DFT results

vacant O site near the boundary between non-crystalline Al<sub>2</sub>O<sub>3</sub> and non-crystalline SiO<sub>2</sub>, 1.2 Å into the amorphous Al2O3 from interface 2, total charge +1, reaction: H in the O vacancy → the vacancy + H on a nearby anion
functional: r2SCAN meta-GGA
remark: one path at one site in one model; may include a change elsewhere in the stack; more than one step, with one saddle converged; not checked against measurements
forward barrier height: 2.63 eV
energy of the transition state relative to the final state: 1.19 eV

Rh(cyclo[CH<sub>2</sub>CH<sub>2</sub>CHCHCH<sub>2</sub>CHCHCH])Cp on the Rh(100) surface
functional: rev-vdW-DF2
remark: this method missed its lab check; an adsorbate's ring lies on the surface, and has nearly left its metal
E<sub>form</sub> (ref. Rh(s), CH<sub>4</sub>(g), H<sub>2</sub>(g)): 10.73 eV

regular Si-N bond near the interface of nitrided SiO2 on Si0.75Ge0.25(110) strained to Si, 0.2 Å into the amorphous SiO2 from interface 1, total charge 0, reaction: Si-N + H2 → Si-H + H-N
functional: r²SCAN+rVV10 + transition-state theory with a kT/h prefactor
remark: one path at one site in one model; may include a change elsewhere in the stack; not checked against measurements
log10 of the forward rate constant (s⁻¹) from the ZPE-corrected barrier at 125 °C: 0.3
log10 of the forward rate constant (s⁻¹) from the ZPE-corrected barrier at 400 °C: 5.7
log10 of the ZPE-corrected reverse rate constant in s⁻¹ at 125 °C: -8.7
log10 of the ZPE-corrected reverse rate constant in s⁻¹ at 400 °C: 0.3

BiSbTe<sub>3</sub> [P2/m], Sb-site Ga (Ga<sub>Sb</sub>), an ordered alloy
functional: DD-RSH-CAM
remark: an unsure finite-size correction; a charge may not be stable; a lower state may be missing; spin-orbit coupling matters here, and is left out; this method missed its lab check
(0/-2) thermodynamic transition level above the valence band edge: 0.31 eV
(0/-2) thermodynamic transition level below the conduction band edge: 0.16 eV

gas-phase dissociation NbF<sub>5</sub>(py) → NbF<sub>5</sub> + pyridine, py: pyridine
functional: PBE0-D3(BJ)//ωB97X-D3(BJ)
remark: not checked against measurements
energy required to break the bond at T = 0 K: 1.25 eV

gas-phase silylation TaH3Cp2 + SiH4 → TaH3(SiH3)Cp + CpH
functional: ωB97X-D3(BJ)
new Ta–Si bond length in the first product: 2.53 Å
Ta-Si Mayer BO (bond formed, product 1): 0.98
charge on Ta in the first product from Hirshfeld population analysis: 0.38 e
d(H–C) of the new bond in the second product: 1.11 Å
BO_Mayer(H–C) of the new bond in product 2: 0.92

atomic O adsorbed on Ru(0001) precovered with 1.3 cod per nm², 1.59 nm² cell, cod: 1,5-cyclooctadiene
functional: rev-vdW-DF2
adsorbate net charge from Bader charge analysis: -0.88 e
adsorption-induced work function change: 0.01 eV
highest-frequency harmonic mode of the adsorbate: 467 cm^-1

RhSi [Pnma], Rh-site Ca (Ca<sub>Rh</sub>), rich limits set by the pure elements or spontaneous vacancies, ignoring other compounds
functional: PBEsol on r²SCAN geometries
remark: not checked against measurements
heat of solution of bulk calcium at the Rh-rich limit: 3.44 eV
heat of solution of bulk calcium at the Si-rich limit: 1.67 eV

one silicon atom adsorbed on a 1T-phase PtSe<sub>2</sub> monolayer
functional: DFT (PBEsol)
remark: not checked against measurements; the adatom is metastable, as it's lower once it enters or rearranges the surface
adsorption energy relative to the free atom (negative = bound): -3.244 eV

aqueous half-reaction [Ru(NH3)6(H2O)]⁴⁺ + e⁻ ⇌ [Ru(NH3)6]³⁺ + H2O
functional: r²SCAN-D4/SMD//B3LYP-D4 with no outer waters and a literature proton hydration energy
remark: the same calculation in ωB97M-V/SMD missed its lab check; the method's mean absolute error on like measurements is 0.26 V
standard potential E° vs. SHE: 2.24 V

amorphous Ga-Zn oxide (Ga:Zn = 5:1), O atom (neighbours Ga at 1.86 Å (which has 4 O), Ga at 1.87 Å (4 O), Zn at 1.97 Å (4 O); 2.23 Å from the defect) at an O vacancy (charge +2; the missing O was bonded to 2 Ga and 1 Zn; nearest metals Ga at 2.0 Å, Zn at 2.4 Å, Ga at 2.9 Å, Ga at 3.0 Å and Ga at 3.1 Å)
functional: r²SCAN with a full core hole
remark: such values missed their lab check; a learned potential made the glass; includes a lasting rearrangement of the glass
O K-edge absorption onset shift relative to the same atom without the defect: 0.31 eV
O K-edge absorption centroid shift relative to the same atom without the defect: -0.05 eV

monoclinic ZrO<sub>2</sub> [P2<sub>1</sub>/c], Zr-site Mn (Mn<sub>Zr</sub>), charge +2, spin 1/2, about C1 symmetry, nucleus: O with 3 Zr at 2.16 to 2.23 Å, 2.96 Å from the atom with the most spin
functional: HSE06 hybrid DFT
remark: the ground state is unsure; may be spin-contaminated
¹⁷O A-tensor eigenvalue of smallest magnitude: -70.5 MHz
oxygen-17 hyperfine interaction tensor eigenvalue with the middle absolute value: -71.5 MHz
¹⁷O principal hyperfine coupling constant (largest in magnitude): 289 MHz
core correction A<sub>1c</sub> to the ¹⁷O Fermi-contact hyperfine coupling: -104 MHz